DFT results

Calculations on an N dangling bond + H, backed by two Si, near the interface of Si₃N₄ on polar GaN faces (GaN(000-1)/a-Si₃N₄, N face, interface 2, distance 4.6 Å into a-Si₃N₄) with HISS (remark: one site in one model; shallow levels aren't counted; a lower structure may be missing; a form with H as a separate proton is probably lower) yield a defect charge q stable over the whole GaN bandgap of 0.00 e.
With DFT-HSE06, we obtain for oxygen vacancy near the Al₂O₃/GaN(0001) interface (GaN(0001)/a-Al₂O₃, Ga face, interface 1, distance 2.7 Å into a-Al₂O₃) (remark: one site in one model; shallow levels aren't counted; includes a wider rearrangement of the stack; a lower structure may be missing) a defect charge q stable over the whole GaN bandgap of 2 e.